First-principles data

transition-state theory on HSE06-D3(BJ)//r2SCAN+rVV10 predicts that butanal adsorbed on AlN(0001) slab in which three of every four top aluminum atoms carry NH₂ and the fourth carries NH₃ (1.00 nm² supercell, gas pressure 10 Pa) (remark: not checked against measurements; a lower, reacted state exists; the polar slab has an unscreened field) has a log10 of the equilibrium fractional coverage by the intact molecule, ignoring reactions (250 °C) of -8.6.
transition-state theory on optB88-vdW//r2SCAN+rVV10 gives tricarbonyl(trimethylenemethane)ruthenium adsorbed on a full inhibitor layer of butanal (bound by butanal → C4H7O* + ½ H2; 3.8 per nm²) on pristine Ru(0001) (1.57 nm² supercell, gas pressure 10 Pa) (remark: not checked against measurements; with estimated vibrations) a log10 of the equilibrium fractional coverage by the intact molecule, ignoring reactions (250 °C) of -7.4.
transition-state theory on r2SCAN+rVV10 gives MoCl5 adsorbed on a full inhibitor layer of bis(dimethylamino)dimethylsilane (bound by SiMe2(NMe2)2 + H* → SiC4H12N* + C2H7N; 1.8 per nm²) on a-Al₂O₃ slab with 7.2 surface OH per nm² (1.11 nm² supercell, gas pressure 10 Pa) (remark: not checked against measurements; it binds more strongly between the inhibitors; one patch of a glass that a learned potential made; the slab has a lower form; with estimated vibrations) a log10 of the equilibrium fractional coverage by the intact molecule, ignoring reactions (400 °C) of -8.5.
transition-state theory on HSE06-D3(BJ)//r2SCAN+rVV10 predicts that (1,3-cyclohexadiene)(p-cymene)ruthenium adsorbed on a full inhibitor layer of bis(dimethylamino)dimethylsilane (bound by SiMe2(NMe2)2 + H* → SiC4H12N* + C2H7N; 2.1 per nm²), less one molecule per cell, on a-SiO₂ slab with 4.1 surface OH per nm² (1.45 nm² supercell, gas pressure 10 Pa) (remark: not checked against measurements; one patch of a glass that a learned potential made; the reference layer relaxed to a lower form; the slab has a lower form; with estimated vibrations) has a log10 of the equilibrium fractional coverage by the intact molecule, ignoring reactions (250 °C) of -5.9.
transition-state theory on rev-vdW-DF2//r2SCAN+rVV10 gives H2 adsorbed on TiN(111), with a full layer of O in the places of the next N, and H on one O in three, carrying the product of Mo(CO)6 → Mo(CO)5* + CO (0.93 nm² supercell, gas pressure 10 Pa) (remark: not checked against measurements; the precursor's own reaction is doubtful) a log10 of the equilibrium fractional coverage by the intact molecule, ignoring reactions (250 °C) of -7.8.
transition-state theory on rev-vdW-DF2//r2SCAN+rVV10 gives WCl5 adsorbed on a full inhibitor layer of acetylacetone (enol) (bound by Hacac → C5H7O2* + ½ H2; 2.7 per nm²) on pristine W(110) (1.48 nm² supercell, gas pressure 10 Pa) (remark: not checked against measurements; the adsorbed precursor is ionized, so this holds only at about one per cell; with estimated vibrations) a log10 of the equilibrium fractional coverage by the intact molecule, ignoring reactions (400 °C) of -7.5.
transition-state theory on ωB97M-V//r2SCAN+rVV10 gives tetrakis(tert-butoxo)hafnium adsorbed on a full inhibitor layer of butylphosphonic acid (bound by BuPO3H2 + OH* → PC4H10O3* + H2O; 3.3 per nm²), less one molecule per cell, on a-HfO₂ slab with 6.7 surface OH per nm² (1.19 nm² supercell, gas pressure 10 Pa) (remark: not checked against measurements; crowded by its periodic images; one patch of a glass that a learned potential made; with estimated vibrations) a log10 of the equilibrium fractional coverage by the intact molecule, ignoring reactions (250 °C) of -3.5.
transition-state theory on ωB97M-V//r2SCAN+rVV10 predicts that pyrrole adsorbed on NH₂/NH-terminated amorphous Si₃N₄ (4.3 NH₂/nm², 4.3 NH/nm²) (1.16 nm² supercell, gas pressure 10 Pa) (remark: not checked against measurements; one patch of a glass that a learned potential made; the slab has a lower form) has a log10 of the equilibrium fractional coverage by the intact molecule, ignoring reactions (250 °C) of -5.0.
transition-state theory on HSE06-D3(BJ)//r2SCAN+rVV10 predicts that aniline adsorbed on Cu₂O(100) with bridging OH at an areal density of 5.6/nm², standing in for copper's native oxide (1.43 nm² supercell, gas pressure 10 Pa) (remark: not checked against measurements) has a log10 of the equilibrium fractional coverage by the intact molecule, ignoring reactions (250 °C) of -4.8.
transition-state theory on optB88-vdW//r2SCAN+rVV10 predicts that dicarbonyl(cyclopentadienyl)(ethyl)ruthenium adsorbed on bare Cu(111) (0.88 nm² cell, gas at 10 Pa) (remark: not checked against measurements) has a log10 of the equilibrium fractional coverage by the intact molecule, ignoring reactions (250 °C) of -6.0.
transition-state theory on r2SCAN+rVV10 predicts that MoOCl4 adsorbed on a full inhibitor layer of trimethoxy(propyl)silane (bound by Si(nPr)(OMe)3 → SiC5H13O2* + CH2O* + ½ H2; 2.0 per nm²) on pristine Mo(110) (1.54 nm² supercell, gas pressure 10 Pa) (remark: not checked against measurements; with estimated vibrations) has a log10 of the equilibrium fractional coverage by the intact molecule, ignoring reactions (400 °C) of 0.0.
transition-state theory on r2SCAN+rVV10 predicts that acetylacetone (enol) adsorbed on Mo native oxide, modeled as a-MoO₃ with 4.1 OH/nm² (1.46 nm² supercell, gas pressure 10 Pa) (remark: not checked against measurements; a structure isn't fully relaxed; one patch of a glass that a learned potential made) has a log10 of the equilibrium fractional coverage by the intact molecule, ignoring reactions (250 °C) of -4.7.